crystal  space group  system  functional  formation energy [eV/atom]  measured
Rh2S3  Pbcn  -  r2SCAN+rVV10  -0.6  formation enthalpy -262.8 kJ/mol (298 K)
Na2Ge(OH)6  R-3  -  r2SCAN+rVV10  -1.5  -
pyrite-type rhodium diselenide  -  -  r2SCAN+D3  -0.5  -
MnCo2  P-3m1  -  r²SCAN  0.0  -
CuAlTe2 (copper aluminium ditelluride)  I-42d, no. 122  -  HSE06  -0.5  -
GaFe2B2  I41/amd, no. 141  -  r²SCAN  -0.1  -
Zr7VNi8As8  Pm  no spin  r²SCAN  -0.9  -
Ba7Ca8NiO32  P1, no. 1  -  PBE0  -1.8  -
GaNb3Si5  Cmcm, no. 63  -  r²SCAN  -0.4  -
ordered In0.75Ga0.25N  P63mc, no. 186  -  HSE06+D3  -0.2  -
ZnZrB2O6  R-3, no. 148  -  HSE06  -2.6  -
W3Se2S4  Cm, no. 8  -  vdW-DF3-opt2  -0.8  -
AlAg3Sb2S6  R-3, no. 148  -  r2SCAN+rVV10  -0.4  -
In3Sc5Sr2O2  I4/mmm, no. 139  -  r²SCAN  -1.4  -
CaTa2O4  Cmcm  -  r²SCAN  -2.6  -
Sc2CSe  P63/mmc, no. 194  -  r²SCAN  -1.4  -
Bi8Ni6Co2Zr2Y8CsTe4  Pm, no. 6  -  r2SCAN+rVV10  -0.9  -
NaMg5Cr4Si5O24As  I-4c2, no. 120  -  r2SCAN+U  -2.7  -
Ag2Pd2Hf  Cmcm, no. 63  -  PBEsol  -0.5  -
Hf2NaN3  P63/mmc, no. 194  -  r²SCAN  -1.7  -
La3NTe3  Pnma, no. 62  -  r2SCAN+rVV10  -1.9  -
TaSi2P2SeS  Pnma, no. 62  -  r²SCAN  -0.6  -
Mg5GdSr5LiO12  P21/m, no. 11  -  HSEsol  -2.8  -
LuIn3O6  Ia-3  -  r²SCAN  -2.3  -
Al4PbBaO8  Pmn21, no. 31  -  r²SCAN  -3.0  -
Sr2PbBi2Si3O12  P-1  -  r²SCAN  -2.5  -
Al2BeSiO6  Pnma, no. 62  -  r²SCAN  -3.1  -
TcNb2B2  P4/mbm, no. 127  -  r²SCAN  -0.8  -
Mo2FeNiSr2Ba2O12  Pmmm, no. 47  -  r2SCAN+U  -2.5  -
BeRuDyB  P212121, no. 19  -  r²SCAN  -0.5  -
ordered In0.5Ga0.5S  C2/c, no. 15  -  r²SCAN  -0.7  -
CrGaO3  R32, no. 155  -  r2SCAN+U  -2.3  -